SiO2 on 4H-SiC(11-20), Si vacancy (charge +1; spin moment 1 μB; 6.8 Å into the 4H-SiC from the interface; nearest its centre are C at 0.5 Å, C at 1.7 Å and C at 1.7 Å) in a stack; PBEsol on HSE06 geometries (remark: atoms' shifts narrowly missed their lab check; one small model of the interface; atoms move off their sites); initial-state C 1s binding-energy shift caused by the defect (one atom 0.5 Å from the defect's centre) 2.79 eV; initial-state C 1s binding-energy shift caused by the defect (one atom 1.7 Å from the defect's centre, the lower in value of 2 sorts there) 1.09 eV; initial-state C 1s binding-energy shift caused by the defect (mean over 2 atoms 1.7 Å from the defect's centre, the higher in value of 2 sorts there) 1.17 eV; initial-state Si 2p binding-energy shift caused by the defect (mean over 5 atoms 3.0 Å from the defect's centre, the lower in value of 2 sorts there) 0.41 eV; initial-state Si 2p binding-energy shift caused by the defect (one atom 3.0 Å from the defect's centre, the higher in value of 2 sorts there) 0.45 eV; initial-state Si 2p binding-energy shift caused by the defect (mean over 3 atoms 3.1 Å from the defect's centre, the lower in value of 2 sorts there) 0.30 eV